Simulation summary

With DFT-r2SCAN, we obtain for ordered Mg<sub>0.5</sub>Zn<sub>0.5</sub>Te (space group P3m1) a unit cell dimension a of 4.431 Å, a c of 7.333 Å, a calculated density of 4.593 g/cm3, a ⟨d<sub>NN</sub>⟩ of 2.690 Å and an average distance between Zn and its 4 nearest neighbours of 2.686 Å.

Calculations on ZrSi<sub>5</sub>N<sub>8</sub> (space group I-4) with DFT (LDA) yield a unit cell dimension a of 6.658 Å and a c of 6.550 Å.

With revPBE, we obtain for a neutral C-on-Si antisite (site 1 of 2) in NbSi2C3 (space group P3m1) (24-atom cell, from the pure elements) (remark: doubtful: it includes the strain energy of another functional's geometry) a formation enthalpy of 3.15 eV.

Calculations on ordered Al<sub>0.25</sub>In<sub>0.75</sub>P<sub>0.5</sub>As<sub>0.5</sub> (space group Fmm2) with PET-OMAD-S+D3(BJ) (machine-learned potential) yield a V/N of 24.6 Å³ per atom.

Calculations on Ba<sub>2</sub>ReGeO<sub>6</sub> (space group P-3m1) with DFT-PBE yield a density of states N(E) averaged over approximately E<sub>F</sub> ± 0.4 eV of 0.172 states/eV per atom, a spin polarization near E<sub>F</sub> of 36.45 % and a largest local magnetic moment (spin contribution) of 2.128 μ_B.

Calculations on YHfC<sub>4</sub> (space group Pmmm) with PET-OMat-S (machine-learned potential) yield a bulk modulus K of 173 GPa.

With PBE+D3(BJ), we obtain for the Se<sub>S</sub> defect (site 5 of 6) in HfNbSnS<sub>6</sub> (space group P3m1) (1 of 24 replaced) a density of states N(E) averaged over approximately E<sub>F</sub> ± 0.4 eV of 0.243 states/eV per atom.

When TiSi2 (Fddd) is measured, the work function is 4.1 eV. Calculations on a (010) slab of titanium disilicide (space group Immm) (d<sub>slab</sub> = 11.9 Å) with DFT-PBE yield a WF of 4.35 eV.

As measured, bulk SiC (3C, F-43m) has a smallest direct gap of 6.0 eV (298 K). Calculations on a (10-10) slab of 2H-carborundum (space group P6<sub>3</sub>mc) (film thickness: 13.3 Å, termination: H) with DFT (LDA) yield a computed direct gap E<sub>g</sub>,dir of 2.903 eV.

With DFT-r2SCAN, we obtain for Hf5TiN6 (space group P-3m1) a density of states N(E) averaged over approximately E<sub>F</sub> ± 0.4 eV of 0.308 states/eV per atom, an isotropic shear modulus μ (Hill approximation) of 172.1 GPa, a Young's modulus E in the Hill approximation of 427.9 GPa, an elastic stiffness constant C<sub>11</sub> of 492.6 GPa, an elastic stiffness constant C<sub>12</sub> of 150.6 GPa and an elastic stiffness constant C<sub>13</sub> of 189.7 GPa.

With DFT (LDA), we obtain for PbSiGe<sub>2</sub> (space group P-4m2) a V/N of 25.6 Å³ per atom.

With PBEsol+D3, we obtain for the In<sub>Ge</sub> defect in ilmenite-type zinc metagermanate (space group R-3) (1 of 8 replaced) (remark: doubtful: it includes the strain energy of another functional's geometry) a substitution energy of 2.60 eV.

With DFT-PBE, we obtain for a two-dimensional (2D) nanosheet of CdTiBr<sub>5</sub>Cl an ionization potential of 7.10 eV.

Calculations on W4Se5Te3 (space group Pm) with HSE06@PBE yield a computed largest gap near E<sub>F</sub> of 1.257 eV and a computed gap between the highest occupied and lowest unoccupied levels of 1.257 eV.

With GLLB-SC, we obtain for a sheet of SnGeBi4Te8 (space group C2/m) (1 layer) a m<sub>e</sub>* of 0.12 m_0.

Calculations on Br substituting for Te in rock-salt SnTe (space group Fm-3m) (1 in 16) with PET-MAD-S 1.6 (machine-learned potential) yield a substitution energy of -0.33 eV.

Calculations on the Nb<sub>Mo</sub><sup>0</sup> defect in Nb<sub>2</sub>MoN<sub>3</sub> (space group P-6m2) (24 atoms per supercell, pure elements as reference) with LAK (remark: doubtful: it includes the strain energy of another functional's geometry) yield a formation enthalpy of -2.24 eV.

Calculations on the Pt<sub>Cu</sub><sup>0</sup> defect (next to 8 Cu and 4 Pt) in PtCu<sub>4</sub> (space group Immm) (35-atom host supercell) with DFT-PBEsol yield a density of states N(E) averaged over approximately E<sub>F</sub> ± 0.4 eV of 0.405 states/eV per atom.

With DFT (LDA), we obtain for the Va<sub>Fe</sub><sup>0</sup> defect in FePI (space group Pmn2<sub>1</sub>) (24-atom host supercell) (remark: doubtful: the moment doesn't fit the electron count, so bands are partly filled on this k-mesh) a net spin magnetisation per cell of 1.695 μ_B and a largest local magnetic moment (spin contribution) of 0.364 μ_B.

Calculations on the Va<sub>Si</sub><sup>0</sup> defect (site 8 of 8) in GeSi<sub>2</sub> (space group Cm) (36-atom host supercell) with HSE03 yield a computed gap between the highest occupied and lowest unoccupied levels of 0.041 eV.

Calculations on a (101) slab of ZrGeSb (space group P4/nmm) (d<sub>slab</sub> = 6.9 Å) with DFT-PBEsol yield a density of states N(E) averaged over approximately E<sub>F</sub> ± 0.2 eV of 0.438 states/eV per atom.

Calculations on the Va<sub>O</sub><sup>0</sup> defect (site 5 of 8) in silicon(IV) oxide (space group P1) (24-atom supercell, O-rich conditions) with MACE-MPA-0 (machine-learned potential) yield a formation enthalpy of 6.20 eV.

With HSE06@PBE, we obtain for CdHgZnS<sub>3</sub> (space group P3m1) ((0001) biaxial strain ε<sub>∥</sub> = +2%, ordered-cell indexing) a computed largest gap near E<sub>F</sub> of 1.364 eV and a computed gap between the highest occupied and lowest unoccupied levels of 1.364 eV.

Calculations on ordered Ta<sub>0.375</sub>Nb<sub>0.625</sub>N (space group Pm) with optB88-vdW yield a density of states N(E) averaged over approximately E<sub>F</sub> ± 0.4 eV of 0.187 states/eV per atom.